Calculated properties

Fe3Si [Pm-3m], (221) surface by r²SCAN -> γ$_{surf}$ 2.27 J/m2
Ag15Ge2P15N32 [P1], (-112) surface by r²SCAN -> γ$_{surf}$ 1.32 J/m2
Cu$_2$Ti$_5$O$_{12}$(100) surface [P2$_1$/c] by r²SCAN+U+rVV10 -> γ$_{surf}$ 0.78 J/m2
FeGe16Si6O44(PO4) [C2], (100) surface by r²SCAN -> γ$_{surf}$ 1.01 J/m2
Cu$_3$Ti$_2$Ta$_2$O$_{12}$(100) surface [Pn-3] by r²SCAN+U (remark: may be polar) -> γ$_{surf}$ 1.33 J/m2
Li$_2$Rh$_3$Sn(10-10) surface [P-3m1] by r²SCAN+rVV10 -> γ$_{surf}$ 1.77 J/m2
TlHf$_2$S$_4$(001) surface [Pnma] by r²SCAN -> γ$_{surf}$ 0.31 J/m2
CuAgAu$_2$(001) surface [P4/mmm] by r²SCAN -> γ$_{surf}$ 1.07 J/m2